Calculated properties

La on Hf's site next to N on O's site in HfO2 (space group Pca21) (in its lowest form at each charge) was studied in DD-r2SCAN (remark: not checked against measurements), where its defect relaxation volume in charge state +1 at EF = E_VBM equals 15.5 Å3 and its V_rel (q = +1, EF = CBM) equals 17.3 Å3.
Within HSEsol, the F–Al complex (F_i–Al_Si) in α-quartz silicon dioxide (space group P3221) (global-minimum configuration found for each charge state) (remark: the pair may not be bound; not checked against measurements) is found to have a defect relaxation volume in charge state -2 at EF = E_VBM of 40.2 Å3, a V_rel (q = -2, EF = CBM) of 6.9 Å3, a gradient of formation energy against tensile biaxial strain, (001) plane, charge -2, p-type limit (EF at VBM) of -147 meV/%, a lowest slope of formation energy vs. tensile strain among defect orientations, uniaxial stress along [100], charge -2, Fermi level at the valence band maximum of -94 meV/% and a max. dE_f/dε over orientations (uniaxial stress ∥ [100], tensile ε > 0, q = -2, EF = E_VBM) of -44 meV/%.
The vacancy–N complex (V_Al–N_i) in Al3Nb (niobium trialuminide) (space group I4/mmm) (vacancy at the 2b Wyckoff position of Al, Strukturbericht D0_22) was studied in r²SCAN, where its Ω_rel (supercell size: 256 sites) equals 2.8 Å3, its d_min(defect–Al) equals 1.98 Å, its separation between the N defect and the vacancy center equals 1.93 Å and its Q_Bader(N), defect atom equals -2.23 e.
Interstitial K in cubic BAs (space group F-43m) (in the lowest form on its migration path) was studied in r²SCAN (remark: not checked against measurements), where its defect relaxation volume in charge state +1 at EF = E_VBM equals 31.8 Å3 and its V_rel (q = +1, EF = CBM) equals 30.7 Å3.
Substitutional Hf (Hf_C) in diamond (carbon) (global-minimum configuration found for each charge state) was studied in DD-r2SCAN, where its defect relaxation volume in charge state +1 at EF = E_VBM equals 15.7 Å3, its V_rel (q = +1, EF = CBM) equals 16.5 Å3, its biaxial strain coefficient of the defect formation energy ((001) plane, tensile positive), lowest value over all orientations, charge state +1, Fermi energy at the valence-band edge equals -856 meV/%, its maximum dE_f/dε over defect orientations for biaxial tensile strain in the (001) plane, q = +1, EF at the VBM equals -800 meV/%, its lowest slope of formation energy vs. tensile strain among defect orientations, uniaxial stress along [110], charge +1, Fermi level at the valence band maximum equals -586 meV/% and its max. dE_f/dε over orientations (uniaxial stress ∥ [110], tensile ε > 0, q = +1, EF = E_VBM) equals -261 meV/%.
Within HSE06, the F–Al complex (F_O–Al_Si) in zircon (ZrSiO4) (global-minimum configuration found for each charge state) (remark: not checked against measurements) is found to have a defect relaxation volume in charge state +1 at EF = E_VBM of 5.1 Å3 and a V_rel (q = +1, EF = CBM) of 9.5 Å3.
Cl on C's site next to vanadium (V, which isn't a vacancy) on Si's site in 4H-SiC (space group P63mc) (in its lowest form at each charge) was studied in HSE06 (remark: not checked against measurements), where its defect relaxation volume in charge state +3 at EF = E_VBM equals 12.4 Å3, its V_rel (q = +3, EF = CBM) equals 13.5 Å3, its gradient of formation energy against tensile biaxial strain, (001) plane, charge +3, p-type limit (EF at VBM) equals -541 meV/%, its lowest slope of formation energy vs. tensile strain among defect orientations, uniaxial stress along [100], charge +3, Fermi level at the valence band maximum equals -216 meV/% and its max. dE_f/dε over orientations (uniaxial stress ∥ [100], tensile ε > 0, q = +3, EF = E_VBM) equals -211 meV/%.
The Zr–Ge complex (Zr_Al–Ge_Al) in sapphire (aluminum oxide) (global-minimum configuration found for each charge state) was studied in r²SCAN (remark: not checked against measurements), where its V_rel (q = 0) equals 20.3 Å3, its slope of the defect formation energy versus biaxial strain in the (001) plane (tensile positive) for charge state 0 equals -571 meV/% and its strain coefficient of the formation energy for uniaxial stress along [100], tension positive, charge state q = 0 equals -201 meV/%.
Within HSE06, the P–Mn complex (P_N–Mn_Ga) in wurtzite gallium(III) nitride (space group P63mc) (global-minimum configuration found for each charge state) (remark: not checked against measurements) is found to have a defect relaxation volume in charge state +2 at EF = E_VBM of 12.7 Å3, a V_rel (q = +2, EF = CBM) of 24.9 Å3, a gradient of formation energy against tensile biaxial strain, (001) plane, charge +2, p-type limit (EF at VBM) of -307 meV/% and a formation energy change per unit tensile strain under [100] uniaxial stress, q = +2, EF at the valence band maximum of -104 meV/%.
He trapped at a vacancy of Al in Mo3Al (space group Pm-3n) (He next to 12 Mo) was studied in r²SCAN (remark: rough, from a coarse k-mesh), where its relaxation volume ΔV_rel equals -2.3 Å3.
The Si–Al complex (Si_N–Al_Si) in β-silicon nitride (space group P63/m) (global-minimum configuration found for each charge state) was studied in r²SCAN (remark: the pair may not be bound; not checked against measurements), where its defect relaxation volume in charge state -2 at EF = E_VBM equals 15.3 Å3, its V_rel (q = -2, EF = CBM) equals 10.6 Å3, its gradient of formation energy against tensile biaxial strain, (001) plane, charge -2, p-type limit (EF at VBM) equals -248 meV/%, its lowest slope of formation energy vs. tensile strain among defect orientations, uniaxial stress along [100], charge -2, Fermi level at the valence band maximum equals -170 meV/% and its max. dE_f/dε over orientations (uniaxial stress ∥ [100], tensile ε > 0, q = -2, EF = E_VBM) equals 31 meV/%.
One H atom captured by the Ta monovacancy in Ta4N5 (space group I4/m) (hydrogen with 1 N in its first coordination shell) was studied in r²SCAN (remark: rough, from a coarse k-mesh), where its relaxation volume ΔV_rel equals 0.0 Å3.
Substitutional S on the P site (S_P) in 3C-gallium(III) phosphide (global-minimum configuration found for each charge state) was studied in HSE06 (remark: not checked against measurements), where its defect relaxation volume in charge state +1 at EF = E_VBM equals 2.1 Å3, its V_rel (q = +1, EF = CBM) equals -1.1 Å3, its gradient of formation energy against tensile biaxial strain, (001) plane, charge +1, p-type limit (EF at VBM) equals -13 meV/% and its formation energy change per unit tensile strain under [110] uniaxial stress, q = +1, EF at the valence band maximum equals -7 meV/%.
Within DD-r2SCAN, the Y–Si complex (Y_Al–Si_Al) in wurtzite aluminum nitride (space group P63mc) (global-minimum configuration found for each charge state) (remark: not checked against measurements) is found to have a V_rel (q = 0) of 10.7 Å3, a slope of the defect formation energy versus biaxial strain in the (001) plane (tensile positive) for charge state 0 of -235 meV/%, a strain derivative of the defect formation energy for uniaxial stress along [100] (tensile strain positive), charge state 0, minimum over defect orientations of -103 meV/% and a highest slope of formation energy vs. tensile strain among defect orientations, uniaxial stress along [100], charge 0 of -53 meV/%.
Within HSE06, Se on O's site in wurtzite ZnO (space group P63mc) (in its lowest form at each charge) (remark: not checked against measurements) is found to have a V_rel (q = 0) of 15.9 Å3, a slope of the defect formation energy versus biaxial strain in the (001) plane (tensile positive) for charge state 0 of -147 meV/% and a strain coefficient of the formation energy for uniaxial stress along [100], tension positive, charge state q = 0 of -41 meV/%.
Interstitial N in zinc-blende ZnS (space group F-43m) (in the lowest form on its migration path) was studied in PBEsol (remark: a rival form or path lies close; not checked against measurements), where its defect relaxation volume in charge state -1 at EF = E_VBM equals 10.5 Å3 and its V_rel (q = -1, EF = CBM) equals 1.8 Å3.
Within HSE06, the Sc–N complex (Sc_Zr–N_O) in monoclinic zirconium dioxide (space group P21/c) (global-minimum configuration found for each charge state) (remark: the pair may not be bound; not checked against measurements) is found to have a defect relaxation volume in charge state -2 at EF = E_VBM of 2.6 Å3, a V_rel (q = -2, EF = CBM) of 3.8 Å3, a gradient of formation energy against tensile biaxial strain, (001) plane, charge -2, p-type limit (EF at VBM) of -119 meV/% and a formation energy change per unit tensile strain under [100] uniaxial stress, q = -2, EF at the valence band maximum of -91 meV/%.
Within r²SCAN, the vacancy–Sc complex (V_Ga–Sc_Ga) in zinc-blende gallium(III) arsenide (ground-state configuration along the migration path) (remark: a rival form or path lies close; an unsure charge correction; this method missed its lab check) is found to have a defect relaxation volume in charge state -3 at EF = E_VBM of -2.4 Å3 and a V_rel (q = -3, EF = CBM) of -55.6 Å3.
A Zr interstitial (Zr_i) in cubic indium(III) phosphide (space group F-43m) (ground-state configuration along the migration path) was studied in PBEsol (remark: the same calculation in r2SCAN missed its lab check), where its defect relaxation volume in charge state +4 at EF = E_VBM equals 37.3 Å3 and its V_rel (q = +4, EF = CBM) equals 88.7 Å3.
The Ge–Be complex (Ge_Ga–Be_Ga) in monoclinic gallium(III) oxide (global-minimum configuration found for each charge state) was studied in HSE06 (remark: not checked against measurements), where its defect relaxation volume in charge state +1 at EF = E_VBM equals -7.7 Å3 and its V_rel (q = +1, EF = CBM) equals -0.3 Å3.
Sb on Si's site next to interstitial C in diamond cubic Si (space group Fd-3m) (in its lowest form at each charge) was studied in DD-r2SCAN, where its defect relaxation volume in charge state +1 at EF = E_VBM equals 20.6 Å3, its V_rel (q = +1, EF = CBM) equals 17.9 Å3, its biaxial strain coefficient of the defect formation energy ((001) plane, tensile positive), lowest value over all orientations, charge state +1, Fermi energy at the valence-band edge equals -249 meV/%, its maximum dE_f/dε over defect orientations for biaxial tensile strain in the (001) plane, q = +1, EF at the VBM equals 13 meV/%, its lowest slope of formation energy vs. tensile strain among defect orientations, uniaxial stress along [110], charge +1, Fermi level at the valence band maximum equals -127 meV/% and its max. dE_f/dε over orientations (uniaxial stress ∥ [110], tensile ε > 0, q = +1, EF = E_VBM) equals 48 meV/%.
Within DD-r2SCAN, the Y–W complex (Y_Zr–W_Hf) in HfZrO4 (HZO) (space group Pc) (ordered alloy, lowest-energy configuration for each charge state) (remark: not checked against measurements) is found to have a defect relaxation volume in charge state +1 at EF = E_VBM of 2.3 Å3, a V_rel (q = +1, EF = CBM) of 4.4 Å3, a gradient of formation energy against tensile biaxial strain, (001) plane, charge +1, p-type limit (EF at VBM) of -54 meV/% and a formation energy change per unit tensile strain under [100] uniaxial stress, q = +1, EF at the valence band maximum of -49 meV/%.
Within r²SCAN, the vacancy–Al complex (V_O–Al_Si) in HfSiO4 (hafnium orthosilicate) (space group I41/amd) (global-minimum configuration found for each charge state) (remark: the pair may not be bound; not checked against measurements) is found to have a defect relaxation volume in charge state -1 at EF = E_VBM of 0.8 Å3, a V_rel (q = -1, EF = CBM) of -3.1 Å3, a gradient of formation energy against tensile biaxial strain, (001) plane, charge -1, p-type limit (EF at VBM) of 21 meV/%, a lowest slope of formation energy vs. tensile strain among defect orientations, uniaxial stress along [100], charge -1, Fermi level at the valence band maximum of -4 meV/% and a max. dE_f/dε over orientations (uniaxial stress ∥ [100], tensile ε > 0, q = -1, EF = E_VBM) of 24 meV/%.
S on O's site next to a vacancy of O in rutile GeO2 (space group P42/mnm) (in the lowest form on its migration path) was studied in PBEsol (remark: a rival form or path lies close; not checked against measurements), where its V_rel (q = 0) equals 8.9 Å3.